First-principles data

| Compound | Theory | Quantum efficiency at a wavelength of 213 nm [%] |
|---|---|---|
| B1 NaCl | a photodiode's simulation (drift-diffusion, with HSE06's gap and AMSET on r2SCAN's bands) | 0.00 |